HSE06@PBE gives a (001) film of LiI (about 15 Å thick, with Ag for the outermost Li) an ionization potential of 5.68 eV.